Computed values

AlB3N3Sb (R3m)
functional: MS-PBEl
computed E_gap: 0.0 eV